With r2SCAN+rVV10, we obtain for an individual ruthenium adatom on a two-monolayer pseudomorphic tungsten film on Mo(110) (remark: this method missed its lab check on metal adatoms; the added element's arrangement is assumed) an energy change on adsorbing an isolated atom on the surface (negative if bound) of -6.583 eV.
With RPBE//rev-vdW-DF2, we obtain for the reaction Ti(N(CH3)2)2(HCl)(NH2)* → Ti(N(CH3)2)2(NH2)* + HCl* on N/Ti-terminated TiN(100) (remark: only an estimate, as no saddle converged; a reactant or product has no intact minimum; further bonds break past the saddle; the top lies below the separated reactants or products) an activation barrier relative to the adsorbed reactant of -0.03 eV.
Calculations on a shorted capacitor of wurtzite GaN (0001) between N-ended TaN(111) electrodes (8 cation planes thick, rock-salt TaN strained to fit the film, abrupt single-domain model) with r2SCAN+rVV10 (remark: not checked against measurements; an electrode reconstructed) yield an out-of-plane electric field in the film (negative when opposite to the polarization) of -1.8 MV/cm.
Calculations on the reaction Si-H + H2S → Si-SH + H2 of one molecule with one Si-H bond in amorphous Si₃₆N₂₂C₂₈H₅₄ (SiCN:H, [H] = 39 at.%) (at one 1.5 Å bond picked for a low product, with the attacked Si bonded to 1 H, 1 N and 2 C, and the leaving H to 1 Si) with rev-vdW-DF2 on r2SCAN+rVV10 geometries (remark: not checked against measurements; the glass is a bond-switching model) yield an energy of the pre-reaction complex relative to the gas-phase molecule and the bare glass of -0.44 eV.
Calculations on boron- and yttrium-codoped wurtzite AlN, with 8.33% and 8.33% of cation sites occupied, respectively (stress-free, Al₄₀B₄Y₄N₄₈ SQS supercell, one configuration) with r2SCAN+rVV10 yield a density ρ of 3.526 g/cm³, an ω_eff,⊥ of the polar phonons (⊥ c) of 605 cm⁻¹ and an effective polar phonon frequency along c of 569 cm⁻¹.
Calculations on a B dopant on a Ga site complexed with a native N interstitial (B_Ga–Nᵢ) in wurtzite GaN (most stable configuration of each charge state) with DD-r2SCAN (remark: not checked against measurements) yield a minimum principal component of the elastic dipole tensor, charge state -1, Fermi level at the valence band maximum (positive for expansion) of -8.3 eV, an intermediate principal value of the elastic dipole tensor (positive = expansive) for charge state -1, Fermi level at the VBM of -8.0 eV and a highest principal component of the elastic dipole tensor, P_max (charge state -1, Fermi level at the valence band maximum, positive for expansion of the host) of 12.9 eV.
Calculations on a S dopant on an O site complexed with an interstitial Cu atom (S_O–Cuᵢ) in α-quartz SiO₂ in P3₂21 (charge +1, atom: Cu with 3 O at 1.97 to 2.30 Å and 1 S at 2.13 Å, part of the defect) with PBEsol ΔSCF on r2SCAN geometries (remark: such values missed their lab check, which had only other elements) yield a ΔEB(Cu 2p) relative to Cu_i (q = +1) of 0.00 eV.
With TASK on r2SCAN+rVV10 geometries, we obtain for 2H-MoTe2 (P63/mmc) with Re on 4.17% of the Mo sites (5.4×10²⁰ cm⁻³) (bulk layered crystal, periodic array of neutral dopants, at the undoped r2SCAN+rVV10 lattice, site symmetry mm2, no spin-orbit coupling) (remark: not checked against measurements; another form is close in energy, and other methods may prefer it) an energy of the conduction valley at K relative to the band edge (undoped host) of 0.027 eV, a change on doping in the energy of the conduction valley at K relative to the band edge of -0.018 eV, a depth of the valence valley at K below the valence band edge (undoped host) of 0.038 eV and a change on doping in the depth of the valence valley at K below the valence band edge of -0.012 eV.
With RPBE, we obtain for a perfect crystal of fcc Ir (pulled normal to (111) at 0 K with the lateral lattice held and no shear, in its smallest cell, which allows no slip) (remark: not checked against measurements) an ideal tensile strength (maximum normal stress) of 47.1 GPa.
With ωB97M-V//ωB97X-D3(BJ), we obtain for the gas-phase DEA channel Sn(SiH₃)₄ + e⁻ → Sn(SiH₃)₃ + SiH₃⁻ (remark: not checked against measurements) a reaction threshold energy from thermochemistry at 0 K of 1.31 eV.
With GGA-PBEsol, we obtain for antisite mixing between the sublattices of tetragonal MoSi₂ in I4/mmm (chemical long-range order 0.50 on a scale from 0 for random to 1 for ordered) (remark: the lattice partly rebuilt itself on relaxing; a cell changed shape, which a film might not allow) a d_min(Mo–Mo) of 2.41 Å, a closest Mo···Si contact of 2.35 Å and a d_min(Si–Si) of 2.29 Å.
With rev-vdW-DF2, we obtain for Br_Si in the surface plane of C54-TiSi₂(111) (Si termination) (shortest axis a, longest axis c, bromine relaxes out of the lattice site) (remark: the clean surface is partly reconstructed) a height of Br relative to the top atomic plane of the clean surface of 0.65 Å, an off-center displacement of Br of 1.11 Å, a minimum Br–Ti interatomic distance of 2.75 Å, a minimum Br–Si interatomic distance of 3.13 Å, a Bader charge on Br of -0.61 e and a greatest distance moved by a host atom of 0.22 Å.